Simulation summary

Ni3Pt2Cu3 (Pmmm) by r2SCAN → principal component of the electric field gradient at the platinum site -2.24 ×10²¹ V/m², η of the EFG at Pt 0.19
Y3Mg3IrCuAg (P-6) by r2SCAN → principal component of the electric field gradient at the iridium site 29.5 ×10²¹ V/m², η of the EFG at Ir 0.00, size of the Ir NMR quadrupolar coupling CQ 582 MHz, highest ν_NQR(Ir) 291 MHz
MgIr4Ge6 (I-42m) by r2SCAN → principal component of the electric field gradient at the iridium site 5.77 ×10²¹ V/m², η of the EFG at Ir 0.27
MgPdPtCu (Pmmm) by r2SCAN → principal component of the electric field gradient at the platinum site -13.4 ×10²¹ V/m², η of the EFG at Pt 0.75
Pt2Cu2Au (Cmmm) by r2SCAN → principal component of the electric field gradient at the platinum site 4.55 ×10²¹ V/m², η of the EFG at Pt 0.41
Ca8ZnSn2 (C2/m) by r2SCAN → principal component of the electric field gradient at the zinc site 1.23 ×10²¹ V/m², η of the EFG at Zn 0.91, size of the Zn NMR quadrupolar coupling CQ 3.63 MHz, highest ν_NQR(Zn) 0.976 MHz, principal component of the electric field gradient at the tin site 5.25 ×10²¹ V/m², η of the EFG at Sn 0.87
Li2NbO3 (P-1) by r2SCAN → principal component of the electric field gradient at the niobium site -2.75 ×10²¹ V/m², η of the EFG at Nb 0.65, size of the Nb NMR quadrupolar coupling CQ 21.3 MHz, highest ν_NQR(Nb) 3.43 MHz
SrMg2AuGa (I4mm) by r2SCAN → principal component of the electric field gradient at the gold site -15.8 ×10²¹ V/m², η of the EFG at Au 0.00, size of the Au NMR quadrupolar coupling CQ 209 MHz, highest ν_NQR(Au) 105 MHz